Computed values

formula & symmetry & system & functional & remark & result \\
\hline
sublimation 1/2 Zr2(C6H15NSi)2(NMe2)4(s) → ZrC10H27N3Si(g) (C6H15NSi has SMILES CC(C)(C)[Si](C)(C)[N-2]) & - & molecular solid, space group: P21/c, formula units per primitive cell: 2 & rev-vdW-DF2 & this method missed its lab check on differences between like compounds & zero-point energy change on sublimation -2.3 kJ/mol \\
amorphous MoO3 with 4.1 × 10¹⁴ OH/cm² (model of Mo native oxide) & - & reaction O-H* + SiMe2(NMe2)2 → O-SiMe2(NMe2)* + HNMe2 (SiMe2(NMe2)2 = bis(dimethylamino)dimethylsilane), 1.46 nm² supercell & rev-vdW-DF2//r2SCAN+rVV10 & not checked against measurements; one patch of a glass that a learned potential made & overall reaction energy, separated reactants to separated products -1.09 eV \\
isolated cobalt adatom on the (0001) surface of ruthenium subjected to 3% tensile biaxial strain & - & - & transition-state theory on r2SCAN+rVV10 & not checked against measurements; the program warned about an electronic state & rate constant k_hop(25 °C) per path, easiest direction 1.4e+08 s⁻¹; rate constant k_hop(100 °C) per path, easiest direction 1.1e+09 s⁻¹; rate constant k_hop(250 °C) per path, easiest direction 1.1e+10 s⁻¹; rate constant k_hop(400 °C) per path, easiest direction 3.8e+10 s⁻¹ \\
CCHC_ads → CHC_ads + C_ads on TiSi2(131) (C54 structure, Si/Ti termination, a < b < c) & - & - & optB88-vdW//rev-vdW-DF2 & the same calculation in rev-vdW-DF2 missed its lab check; the barrier may be too low, as DFT didn't follow the whole path & energy barrier for the surface reaction from the adsorbed initial state 1.47 eV \\
ZnInGaO4 (indium gallium zinc oxide) & R3m & Ce_{Zn} defect & HSE06 hybrid DFT & not checked against measurements & zero-phonon line for hole capture in charge state +1 2.21 eV; Franck–Condon shift for hole capture at charge +1 1.10 eV; mean energy of the phonons coupled to hole capture by a centre of charge +1 69 meV; lower bound on the HR factor for hole capture at charge +1 15.9; classical activation energy for non-radiative capture of a hole by the defect with charge +1 0.28 eV; PL band maximum ħω_max for radiative capture of a VBM hole in charge state +1 1.11 eV \\
OH/4H-SiC(0001) (1 ML, Si on-top sites) & - & band of the Si-O stretch of OH bonded to Si (mixed with the motion of the slab's own bonds; the higher in wavenumber of 2 such; one mode per cell), cell area 1.0 nm² & DFT (PBEsol) & an idealized termination & bond length averaged over the stretching bonds 1.665 Å \\
bare TiN(100) & - & TiCl4 adsorbed on a full inhibitor layer of butanethiol (bound by BuSH → C4H9S* + ½ H2; 5.6 per nm²), 1.78 nm² cell & rev-vdW-DF2//r2SCAN+rVV10 & not checked against measurements; the reference layer relaxed to a lower form & adsorption energy for molecular (undissociated) adsorption, negative if favorable -0.33 eV \\
amorphous HfO2 with 6.7 OH per 100 Å² of surface & - & bis(ethylcyclopentadienyl)ruthenium adsorbed on a full inhibitor layer of 3-hexyne (bound by hexyne + H* → C6H11*; 2.5 per nm²), less one molecule per cell,, 1.19 nm² supercell & HSE06-D3(BJ)//r2SCAN+rVV10 & not checked against measurements; crowded by its periodic images; one patch of a glass that a learned potential made & adsorption energy for molecular (undissociated) adsorption, negative if favorable -1.13 eV \\